{"compound": "tetragonal Li2SrGeS4", "space_group": "#121", "system": "(001) biaxial strain, ε = -1.6%", "method": "GLLB-SC", "mh* (harmonic average over directions) [m₀]": 0.871}
{"compound": "Sr2Mn2O5", "space_group": "Pbam", "system": "-0.75% biaxial strain in the (010) plane", "method": "GGA-PBEsol", "remark": "not the ground state", "net magnetization [μ_B/atom]": 0.9}
{"compound": "monoclinic Co5Pd3", "space_group": "#6", "method": "r²SCAN", "net magnetization [μ_B/atom]": 1.3}
{"compound": "orthorhombic CoNi2AgAl4", "space_group": "#47", "method": "SevenNet-l3i5 (machine-learned potential)", "remark": "doubtful: it relaxed to a cell whose proportions differ from the given one's by over 8%", "lowest q = 0 optical phonon frequency ν_opt (minus sign if imaginary) [cm^-1]": 61.56}
{"compound": "CrPtO2", "space_group": "C2/m", "system": "-1% biaxial strain in the (010) plane", "method": "GGA-PBEsol", "volume [Å^3/atom]": 11}
{"compound": "monoclinic ordered Sn0.1Si0.4Ge0.5", "space_group": "#8", "method": "GGA-PBE", "minimum distance from Si to its nearest neighbors [Å]": 2.408, "distance from silicon to the furthest atom in its first coordination sphere [Å]": 2.449}
{"compound": "trigonal In2AlSb3", "space_group": "#156", "method": "GGA-PBEsol", "volume [Å^3/atom]": 33}
{"compound": "trigonal Ga2SbB3N6", "space_group": "#156", "method": "GGA-PBE", "density [g/cm³]": 5.477, "average nearest-neighbour interatomic distance [Å]": 1.717, "a [Å]": 2.891, "unit cell dimension c [Å]": 15.82, "average distance from the Sb site to its 4 nearest neighbors [Å]": 2.286}
{"compound": "HfTi2Nb3N6", "space_group": "C2/m", "method": "GGA-PBEsol", "E_f [eV atom⁻¹]": -1.5}
{"compound": "orthorhombic Ge2N2O", "space_group": "#36", "method": "PBE+D3(BJ)", "bulk modulus [GPa]": 71}
{"compound": "hexagonal close-packed copper", "system": "pressurized to 9 GPa", "method": "GGA-PBE", "density of states within about 0.2 eV of the Fermi energy [states/eV per atom]": 0.320, "mean magnitude of the group velocity on the Fermi surface [10⁵ m/s]": 10.07}
{"compound": "trigonal ordered W0.5Mo0.5S0.5Se1.5", "space_group": "#156", "method": "r²SCAN+D3(BJ)", "a [Å]": 3.267, "unit cell dimension c [Å]": 12.85, "density [g/cm³]": 7.669, "average nearest-neighbour interatomic distance [Å]": 2.488}